Computed values

| compound | space group | theory | remark | surface-to-bulk band gap ratio (semilocal DFT) [%] |
|---|---|---|---|---|
| monoclinic CuTaO3 | C2/m, No. 12 | derived from a search for surface states (r²SCAN) | may differ on a face or cut of like energy | 50 |
| orthorhombic ZnAl2GeN4 | Pmn21, No. 31 | derived from a search for surface states (r²SCAN) | may differ on a face or cut of like energy | 48 |
| CuAu-ordered InGaP2 | P-4m2 | derived from a search for surface states (r²SCAN) | may differ on a face or cut of like energy | 82 |
| tetragonal AgMg2AlTe4 | I-42m, No. 121 | derived from a search for surface states (r²SCAN+rVV10) | may differ on a face or cut of like energy | 94 |
| β-Si3N4 | P63/m | derived from a search for surface states (r²SCAN) | - | 47 |
| monoclinic Ba2SiTe4 | P21/m, No. 11 | derived from a search for surface states (r²SCAN+rVV10) | may differ on a face or cut of like energy | 100 |
| orthorhombic cadmium orthosilicate | Pnma, No. 62 | derived from a search for surface states (r²SCAN) | may differ on a face or cut of like energy | 84 |
| ZrMo2O8 | C2/c | derived from a search for surface states (r²SCAN) | may differ on a face or cut of like energy | 96 |